DFT results

When Ba2Ir2GeSi (space group P4mm) is calculated with r²SCAN+rVV10, the formation energy relative to the convex hull is 5 meV/atom, the N(E_F) is 0.47 per eV per atom and the bare Sommerfeld coefficient is 6.72 mJ/(mol K²).
We ran r2SCAN meta-GGA on the 197Au Mössbauer spectrum of Mg2Au2Zn (space group P4/mbm) and found that its quadrupole splitting ΔE_Q of Au is 0.70 mm/s, its Au-site V_zz is 6.53 ×10²¹ V/m² and its Au quadrupolar asymmetry parameter η_Q is 0.32.
We ran HSE06 hybrid DFT on a Pd_Ti center in amorphous TiO2 (mean value for the sites sampled) (remark: this method missed its lab check; a learned potential made the glass) and found that its E_t − E_V, vertical transition -4 → -3 is 2.78 eV and its vertical trap depth below the conduction band edge for q = -4 → -3 is 1.46 eV.
When MoPt2Zn (space group P4/mmm) is calculated with r2SCAN meta-GGA, the Mo-site V_zz is -1.36 ×10²¹ V/m², the absolute value of eQV_zz/h at the molybdenum nucleus is 0.725 MHz, the highest-frequency Mo NQR line is 0.218 MHz, the Pt-site V_zz is 6.89 ×10²¹ V/m² and the Pt quadrupolar asymmetry parameter η_Q is 0.00.
When a N_O center in HP-clinoenstatite MgSiO3 (at (0.15, 0.44, 0.58), Wyckoff 8f, defect E_form minimized over allowed chemical potentials) is calculated with r²SCAN with HSE06 band edges (remark: further charges may be stable), the defect formation energy at mid-gap is 1.47 eV.
We ran r2SCAN meta-GGA on ordered Ba2.5Sr0.5Ag2 (space group C2/m) and found that its Sr-site V_zz is 4.49 ×10²¹ V/m², its Sr quadrupolar asymmetry parameter η_Q is 0.41, its absolute value of eQV_zz/h at the strontium nucleus is 33.1 MHz and its highest-frequency Sr NQR line is 5.45 MHz.
When TlTi5Se8 (space group C2/m) is calculated with r²SCAN + spin-orbit coupling, the orbital magnetic moment of thallium with spins along [1 0 0.64] is -0.006 μ_B and the m_orb(Tl) for M ∥ b is -0.009 μ_B.
When K2HgZn2Se4 (space group C2/m) is calculated with r²SCAN+rVV10, the Hg-site V_zz is 43.8 ×10²¹ V/m² and the Hg quadrupolar asymmetry parameter η_Q is 0.05.
When Fr2NaCdF6 (space group Fm-3m) is calculated with r2SCAN meta-GGA, the magnon stiffness is 377 meV Å² and the A_ex is 0.82 pJ/m.
When Sr2Mn2Cu15 (space group R-3m) is calculated with r²SCAN + spin-orbit coupling, the local orbital moment on Mn for spin quantisation along the c axis is 0.009 μ_B and the m_L(Mn) with spins along the a direction is 0.009 μ_B.
When MnAuBr4 (space group P-1) is calculated with HSE06 hybrid DFT, the highest Mn on-site moment magnitude within atom-centered spheres is 4.43 μ_B, the highest Au on-site moment magnitude within atom-centered spheres is 0.34 μ_B and the highest Br on-site moment magnitude within atom-centered spheres is 0.12 μ_B.
We ran r²SCAN + spin-orbit coupling on FePtSe4 (space group C2/m) and found that its orbital magnetic moment of iron with spins along [−0.02 −0.08 1] is 0.102 μ_B and its orbital magnetic moment of iron with spins along [0.93 0.15 1] is 0.069 μ_B.